[HSEsol] tetragonal NaAg4Zn7In4Te16 in I-4, No. 82: theoretical bandgap energy = 0.0 eV
[HSEsol] tetragonal Cd4BeSe5 in I-4, No. 82: theoretical bandgap energy = 1.9 eV
[HSE06] orthorhombic Ti4GeN2 in Cmcm, No. 63: theoretical bandgap energy = 0.0 eV
[HSE06] rhombohedral AgAsO3 in R-3, No. 148: theoretical bandgap energy = 2.2 eV
[r2SCAN] tetragonal SrPd4Te2 in P42/mnm, No. 136: theoretical bandgap energy = 0.0 eV
[r2SCAN+rVV10] trigonal Cs2Ag12Te7 in P-3, No. 147: theoretical bandgap energy = 0.6 eV
[HSE06] cubic CsCu3Te3 in Pm-3n, No. 223: theoretical bandgap energy = 0.0 eV
[HSE06] tetragonal CrBe8Sn4Si3P16 in I-4, No. 82: theoretical bandgap energy = 0.8 eV